First-principles data

Formula	Case	Functional	d_min(Ru–Ru) [Å]	max. Ru-Ru bond distance [Å]	Ru–O(ads) bond length [Å]
(2×2)-O/Ru(0001) (0.25 ML, hcp hollow)	surface Ru atom (bonded to 9 Ru, and to O of the adsorbate; 1.2 Å below the adsorbate-free surface's top heavy atom) beside intact adsorbed CO2, adsorbed at an areal density of 0.99/nm²	r2SCAN+rVV10	2.57	2.71	2.40